Task: estimate the r2SCAN+rVV10 result for Ir6Ga2B (space group Fm-3m, #225).
Answer: volume 13.6 Å³ per atom